First-principles data

* CsK4AuSn4 in I-4: r2SCAN mass per unit volume 3.86 g/cm3, formation energy with respect to competing phases 32 meV per atom, atomisation energy per atom 2.39 eV/atom
* tetragonal Li9Mn2P4H in I4/m: r²SCAN+rVV10 mass per unit volume 2.03 g/cm3, formation energy with respect to competing phases 87 meV per atom, atomisation energy per atom 3.03 eV/atom
* trigonal CaGaSiH in P3m1: r2SCAN mass per unit volume 3.39 g/cm3, formation energy with respect to competing phases 16 meV per atom, atomisation energy per atom 3.44 eV/atom
* triclinic SrCd2TeO6 in P-1: r²SCAN+rVV10 mass per unit volume 6.80 g/cm3, formation energy with respect to competing phases 4 meV per atom, atomisation energy per atom 4.22 eV/atom
* cobalt blue (CoAl2O4): PBE mass per unit volume 4.31 g/cm3, formation energy with respect to competing phases 42 meV per atom, atomisation energy per atom 5.82 eV/atom [measured: density = 4370 kg/m³ (291 K)]
* orthorhombic Pd2Tl in Pnma: r2SCAN mass per unit volume 13.27 g/cm3, formation energy with respect to competing phases 19 meV per atom, density of states at the Fermi energy 0.42 per eV per atom
* orthorhombic K2FeH7 in Imm2, no spin: r2SCAN mass per unit volume 1.73 g/cm3, atomisation energy per atom 2.32 eV/atom, density of states at the Fermi energy 1.736 per eV per atom
* tetragonal Ti4TcB2As in I4/mcm: r2SCAN mass per unit volume 6.18 g/cm3, formation energy with respect to competing phases -16 meV per atom, atomisation energy per atom 5.97 eV/atom, density of states at the Fermi energy 0.37 per eV per atom
* hexagonal BaCuSb in P63/mmc: r2SCAN mass per unit volume 6.11 g/cm3, formation energy with respect to competing phases -19 meV per atom, atomisation energy per atom 3.67 eV/atom
* orthorhombic Y(CN2)I in Pmmn: r²SCAN+rVV10 mass per unit volume 3.91 g/cm3, atomisation energy per atom 5.70 eV/atom
* K2NiP2 in Pnma: r2SCAN mass per unit volume 2.62 g/cm3, formation energy with respect to competing phases 12 meV per atom, atomisation energy per atom 3.20 eV/atom
* hexagonal La5Ge3As in P63/mcm: PBE mass per unit volume 6.14 g/cm3, formation energy with respect to competing phases 103 meV per atom, atomisation energy per atom 4.81 eV/atom, density of states at the Fermi energy 0.16 per eV per atom
* orthorhombic LuCoGe in Pnma: r2SCAN mass per unit volume 10.18 g/cm3, formation energy with respect to competing phases -9 meV per atom, atomisation energy per atom 4.95 eV/atom, density of states at the Fermi energy 0.36 per eV per atom
* tetragonal LaEuAs in I4/mmm: r2SCAN mass per unit volume 6.94 g/cm3, atomisation energy per atom 4.12 eV/atom, density of states at the Fermi energy 0.74 per eV per atom
* Rb3(BF4)F2 in P-421m: r2SCAN mass per unit volume 3.32 g/cm3, formation energy with respect to competing phases 195 meV per atom, atomisation energy per atom 4.28 eV/atom
* orthorhombic Ca3Al2Ge3 in Cmcm: LDA mass per unit volume 3.84 g/cm3, density of states at the Fermi energy 0.262 per eV per atom
* cubic Li2MgIr in F-43m: PBE mass per unit volume 6.40 g/cm3, formation energy with respect to competing phases 81 meV per atom, atomisation energy per atom 3.16 eV/atom, density of states at the Fermi energy 0.35 per eV per atom
* monoclinic NiGaO(AsO4) in C2/c: r2SCAN mass per unit volume 5.18 g/cm3, formation energy with respect to competing phases 34 meV per atom, atomisation energy per atom 4.60 eV/atom
* hexagonal La2PtAs2 in P63/mmc: r2SCAN mass per unit volume 8.13 g/cm3, formation energy with respect to competing phases 7 meV per atom, atomisation energy per atom 5.47 eV/atom, density of states at the Fermi energy 0.13 per eV per atom
* Cs2TlFeF6 in Fm-3m: r²SCAN+U mass per unit volume 5.41 g/cm3, formation energy with respect to competing phases -18 meV per atom
* CeYPt4 in F-43m: r2SCAN mass per unit volume 14.66 g/cm3, atomisation energy per atom 6.27 eV/atom, density of states at the Fermi energy 0.459 per eV per atom
* cubic RbPdCrF6 in F-43m: r²SCAN+U mass per unit volume 4.33 g/cm3, formation energy with respect to competing phases 41 meV per atom
* hexagonal EuPt5 in P6/mmm: r2SCAN mass per unit volume 16.94 g/cm3, atomisation energy per atom 5.76 eV/atom, density of states at the Fermi energy 1.10 per eV per atom
* orthorhombic NaCl·H2O in Pmma: r²SCAN+rVV10 mass per unit volume 1.85 g/cm3, formation energy with respect to competing phases 14 meV per atom, atomisation energy per atom 3.48 eV/atom
* tetragonal chromium vanadate in P-421m: PBE+U mass per unit volume 4.58 g/cm3
* tetragonal CsMoCl4 in P4/mmm: r²SCAN+U+rVV10 mass per unit volume 3.20 g/cm3, formation energy with respect to competing phases 157 meV per atom
* hexagonal CsMoBr3 in P-6m2: r²SCAN+rVV10 mass per unit volume 5.11 g/cm3, formation energy with respect to competing phases 234 meV per atom, atomisation energy per atom 3.32 eV/atom
* monoclinic Rb3Co2O5 in Pm: r²SCAN+U mass per unit volume 4.08 g/cm3, formation energy with respect to competing phases 15 meV per atom
* rhombohedral LaMg3As3 in R3m: r²SCAN+rVV10 mass per unit volume 4.11 g/cm3, formation energy with respect to competing phases 25 meV per atom, atomisation energy per atom 3.75 eV/atom
* monoclinic RbSiB in C2/m: PBEsol mass per unit volume 3.08 g/cm3, density of states at the Fermi energy 0.33 per eV per atom
* hexagonal cesium carbonate in P63/mmc: r2SCAN mass per unit volume 4.19 g/cm3, formation energy with respect to competing phases 14 meV per atom, atomisation energy per atom 4.78 eV/atom [measured: Cs2CO3 (monoclinic, P21/c): density = 4.24 g/cm³ (298 K)]
* cubic Ba2CePtO6 in Fm-3m: PBE mass per unit volume 7.65 g/cm3, formation energy with respect to competing phases -57 meV per atom, atomisation energy per atom 5.63 eV/atom